At the r²SCAN+rVV10 level, a single Cr adatom on bare TaC(100) shows a nearest-neighbor C distance at the lowest-energy site of 1.99 Å, an adatom height at the lowest-energy site, relative to the outermost atom of the clean surface of 1.93 Å, a q_Bader at the most stable adsorption site of 0.36 e and an absolute value of the Hirshfeld-projected spin moment on the adatom, most stable site of 4.20 Bohr magnetons.

At the r²SCAN+rVV10 level, a single Pt adatom on graphene under 3% of biaxial tension shows a d_min(adatom–C) at the saddle point of the lowest-energy hopping path of 2.01 Å, an elevation above the unadsorbed surface's outermost atom at the activated state of the easiest hop of 2.05 Å, a Bader charge at the saddle point of the lowest-barrier hop of 0.07 e and a size of the adatom's Hirshfeld spin moment at the activated state of the easiest hop of 0.00 Bohr magnetons.